First-principles data

Calculations on Caᵢ diffusion in bixbyite yttrium sesquioxide (+2 charge state) with HSE06 yield a migration barrier (in all three dimensions) of 1.60 eV.
With r2SCAN, we obtain for Liᵢ diffusion in β-trisilicon tetranitride (+1 charge state) (remark: this method missed its lab check) a migration barrier (along [0 0 1]) of 0.03 eV.
Calculations on migration of the Hf_Al–V_Al pair in θ-aluminum(III) oxide (-2 charge state) with HSE06 yield a migration barrier (along [0 1 0]) of 2.46 eV and a top of the highest hop in which the guest moves of 1.95 eV.
With r2SCAN, we obtain for Li migration by the interstitial mechanism in GaP (F-43m) (zinc-blende, charge +1) a migration barrier (in all three dimensions) of 0.65 eV.
With RPA+ on r2SCAN's orbitals, we obtain for O migration by the vacancy mechanism in SiC (4H, on C's site, paired with a vacancy of C, charge +2) (remark: this method missed its lab check) a migration barrier (within the (0 0 1) plane) of 4.19 eV.
Calculations on Crᵢ diffusion in bulk 2H-tungsten(IV) selenide (+1 charge state, unpaired electrons: 5) with r2SCAN yield a migration barrier (within the (0 0 1) plane) of 0.67 eV.
With r2SCAN+rVV10 on a learned potential's paths, we obtain for magnesium vacancy hopping in ordered Mg₀.₇₅Cd₀.₂₅Te (#215) (ion charge: 2, path: the easiest) a migration barrier of 0.78 eV.
Calculations on Auᵢ diffusion in zinc-blende boron nitride (+1 charge state) with r2SCAN (remark: this method missed its lab check) yield a migration barrier (in all three dimensions) of 3.71 eV.
With r2SCAN, we obtain for Pdᵢ diffusion in hexagonal lanthanum sesquioxide (neutral) a migration barrier (within the (0 0 1) plane) of 0.16 eV and a upper bound on the migration barrier (in all three dimensions) of 0.93 eV.
With HSE06, we obtain for Clᵢ diffusion in diamond-cubic carbon (+1 charge state) (remark: In earlier runs, with the minimum in another orientation, r2SCAN's value in the smaller cell differed from the larger cell's by 0.24 eV; not checked against measurements) a migration barrier (in all three dimensions) of 0.84 eV.
Calculations on Hᵢ diffusion in anatase titanium(IV) oxide (+1 charge state) with r2SCAN (remark: this method missed its lab check) yield a migration barrier (within the (0 0 1) plane) of 0.50 eV.
With RPA+ on HSE06's orbitals, we obtain for interstitial vanadium diffusion in indium monophosphide (+2 charge state, unpaired electrons: 3) a migration barrier (in all three dimensions) of 0.93 eV.
Calculations on Sᵢ diffusion in rhombohedral lithium metatantalate (-2 charge state) with r2SCAN (remark: In r2SCAN a form with the displaced host atom further from the guest, or the host further rearranged, lies up to 0.3 eV below the lowest compact form; The lowest form's or the saddle's largest moves, in the smaller cell and then in HSE06, add up to over 0.8 Å, so HSE06's value is less sure) yield a migration barrier (along [1 -1 -1]) of 0.75 eV and a upper bound on the migration barrier (in all three dimensions) of 1.05 eV.
With r2SCAN on a learned potential's paths, we obtain for zinc vacancy hopping in orthorhombic zinc silicon nitride (ion charge: 2, path: the easiest) a migration barrier of 0.91 eV.
Calculations on migration of the In_Co–V_Co pair in fluorite-type cobalt disilicide with r2SCAN yield a migration barrier (in all three dimensions) of 3.21 eV.
Calculations on sodium vacancy hopping in rock-salt sodium iodide (-1 charge state) with r2SCAN yield a migration barrier (one hop, over the shortest distance, 4.57 Å) of 0.52 eV.
Calculations on P migration by the interstitial mechanism in SnO2 (rutile, charge +3) with r2SCAN (remark: At the lowest form or the saddle a carrier is only weakly bound, and spreads over much of the supercell; this method missed its lab check) yield a migration barrier (along [0 0 1]) of 1.76 eV.
Calculations on Rbᵢ diffusion in rubidium hexafluoronickelate(IV) (#225) (ion charge: 1, path: the easiest) with r2SCAN+U on a learned potential's paths yield a migration barrier of 1.84 eV.
With HSE06 on a learned potential's paths, we obtain for cadmium vacancy hopping in chalcopyrite cadmium tin diphosphide (#122) (ion charge: 2, path: the easiest) a migration barrier of 1.13 eV.
Calculations on S migration by the interstitial mechanism in CdTe (zinc-blende, charge 0) with HSE06 (remark: The final single points moved r2SCAN's barrier by +0.14 eV, so it depends on the k-points, or on which electronic state a run finds; this method missed its lab check) yield a migration barrier (in all three dimensions) of 0.41 eV.
With HSE06 on a learned potential's paths, we obtain for oxygen vacancy hopping in calcium metavanadate (#12) (ion charge: -2, path: the easiest) a migration barrier of 0.01 eV.
With r2SCAN on a learned potential's paths, we obtain for V migration by the vacancy mechanism in V2GaC (P63/mmc) (path: the easiest) a migration barrier of 3.78 eV.
With r2SCAN, we obtain for Zrᵢ diffusion in elemental silicon (neutral, unpaired electrons: 2) (remark: At the lowest form or the saddle a carrier is only weakly bound, and spreads over much of the supercell) a migration barrier (in all three dimensions) of 2.33 eV.
Calculations on Arᵢ diffusion in gallium mononitride (neutral) with HSE06 yield a migration barrier (within the (0 0 1) plane) of 1.17 eV.
Calculations on Nᵢ diffusion in zinc-blende boron monoarsenide (-1 charge state) with RPA+ on HSE06's orbitals (remark: HSE06's own value at that k-point differs by 0.38 eV from that with the cell's usual sampling, so the defect's levels disperse or its state differs; this method missed its lab check) yield a migration barrier (in all three dimensions) of 1.51 eV.
With RPA+ on HSE06's orbitals, we obtain for Asᵢ diffusion in bixbyite diindium trioxide (+3 charge state) (remark: this method missed its lab check) a migration barrier (in all three dimensions) of 1.63 eV.
Calculations on Gd migration by the vacancy mechanism in GdTiO3 (Pnma) (charge: 3, path: the easiest) with HSE06 on a learned potential's paths yield a migration barrier of 2.95 eV.
Calculations on Lu migration by the vacancy mechanism in Lu2Ge2O7 (P41212) (charge: 3, path: the easiest) with HSE06 on a learned potential's paths yield a migration barrier of 2.57 eV.
With HSE06 on a learned potential's paths, we obtain for Ba migration by the vacancy mechanism in Ba5Si8O21 (C2/c) (charge: 2, path: the easiest) a migration barrier of 1.38 eV.
With HSE06, we obtain for Wᵢ diffusion in aluminium arsenide (neutral) (remark: At the highest saddle the closed shell isn't the lowest electronic state; If the spin changes on the way, to 2 unpaired electrons, the barrier in r2SCAN could be as low as 2.65 eV) a migration barrier (in all three dimensions) of 2.98 eV.
Calculations on C migration by the interstitial mechanism in Rh (Fm-3m) (fcc) with r2SCAN yield a migration barrier (in all three dimensions) of 1.64 eV.
Calculations on Nᵢ diffusion in polar orthorhombic hafnium(IV) oxide (-3 charge state) with HSE06 (remark: r2SCAN's barrier changed by -0.35 eV from the smaller supercell to the larger, so it may not be converged in the cell's size; r2SCAN's value in the smaller cell, where this and the later corrections are taken, differs from the larger cell's by 0.34 eV; this method missed its lab check) yield a migration barrier (along [0 0 1]) of 1.33 eV.